Calculated properties

DFT (r2SCAN) run on tungsten diselenide, W knock-on, 2H polytype (6 Se neighbours), 150-atom box at 0 K on the r2SCAN+rVV10 lattice, knock-on velocity parallel to [-1 0.5 0.5 0.29], 24° from head-on at a bonded neighbour, clearing the Se atom 2.3 Å ahead by 1.0 Å, single 35.7 eV knock-on run (remark: not checked against measurements) finished: excess potential energy ΔE_pot over the pristine lattice at the trajectory's highest-energy snapshot = 27.10 eV
optB88-vdW//rev-vdW-DF2 run on reaction Al(N(CH3)2)3* → Al(N(CH3)2)2* + N(CH3)2* on Al-terminated θ-CuAl2(001) precovered with 3.3 (Cp) per nm², surface cell area 1.83 nm² (remark: the same calculation in rev-vdW-DF2 missed its lab check on clean surfaces' barriers; the surface itself rearranges; the layer rearranges into a higher form than its reference, and a lower one may exist; the search may have missed a lower arrangement of the layer) finished: activation energy (Ea) relative to the adsorbed reactant state = 1.50 eV, transition-state energy relative to the gas-phase reactant = 0.32 eV
r2SCAN+rVV10 run on bare Si(001)-2×1 in a supercell containing four dimers, neutral In atom on Si's site, 1.18 nm² surface cell (remark: this method missed its lab check; may include the trapping of the dopant's carrier) finished: E_seg(9→6), negative = favourable = -0.06 eV
DFT (r2SCAN) run on In diffusion along the Σ11 (113)[1-10] symmetric tilt grain boundary in fcc Cu (remark: this method missed its lab check) finished: diffusion activation energy along [1-10], including any defect formation = 1.35 eV, diffusion activation energy along [33-2], including any defect formation = 1.70 eV, activation energy in the easiest direction minus the bulk value = -0.35 eV, ΔQ + E_seg for the direction of lowest activation energy, with ΔQ = Qgb − Q_bulk = -0.73 eV
DFT (PBEsol) run on La-doped antipolar orthorhombic Pbca HfO2 with 12.5% La on the cation sites and 3.12% charge-compensating O vacancies on the O sites, epitaxially strained to the (111) plane of the polar phase at -2% biaxial strain, in its own lowest-energy orientation, single Hf28La4O62 SQS (remark: not checked against measurements) finished: shortest edge length of the pseudo-cubic unit cell = 5.017 Å, bpc (apc ≤ bpc ≤ cpc) = 5.122 Å, longest pseudocubic axis = 5.237 Å
DFT (PBEsol) run on single Cu adatom on a 1-ML pseudomorphic Ru overlayer on W(110) (remark: the clean slab's structure differs between functionals; the added element's arrangement is assumed) finished: distance to the closest Ru atom at the transition state for the easiest surface hop = 2.43 Å, height h at the TS of the most favorable hop, above the top atom of the clean surface = 1.92 Å, q_Bader at the saddle point of the easiest hop = -0.02 e, absolute Hirshfeld spin moment of the adatom at the saddle point of the easiest hop = 0.00 μ_B
DD-PBE0 on HSE06 geometries run on alpha-alumina [R-3c], Ga–Hf complex (Ga_{Al}–Hf_{Al}), defect charge 0, electron spin 1/2, point symmetry ~C3 (remark: this charge is never the stable one) finished: net unpaired spin on all aluminum atoms combined = 0.01 electrons, net unpaired spin on all gallium atoms combined = 0.34 electrons, net unpaired spin on all hafnium atoms combined = 0.22 electrons, net unpaired spin on all oxygen atoms combined = 0.43 electrons
HSE06-D3(BJ)//r2SCAN+rVV10 with a ωB97M-V cluster correction run on β-Si3N4(10-10) with 4.5 NH2 and 4.5 NH per nm², etch step (*N)3Si(NH2) + HF(g) + H2O(g) → (*N)3SiF + H2O(g) + NH3(g) (HF replacing NH2, with H2O as the proton's relay), 1.32 nm² cell (remark: r2SCAN+rVV10 missed its lab check on barriers; a better way to the gas may need less) finished: largest forward energy span between any two states of the reaction profile, including desorption = 1.04 eV